Computed values

According to mTASK, Ti2Ag (Cmmm) has a density of states within about 0.2 eV of the Fermi level of 0.628 states/eV per atom, a spin polarisation near the Fermi level of 11.70 % and a largest spin moment on one atom of 1.486 μB.
According to r²SCAN, Y3TaO7 (Cmcm) has a formation energy of -3.77 eV per atom.
According to GGA-PBEsol, BaCuSi2 (Cmcm) has an elastic Debye temperature of 349.1 K.
At the r²SCAN level, Ag2CdGeTe4 (I-42m) shows a formation energy of -0.21 eV per atom.